DFT results

Task: estimate the r2SCAN+rVV10 result for Cs2AgSbCl6 (cesium silver antimony chloride) (#99).
Answer: formation energy -1.56 eV per atom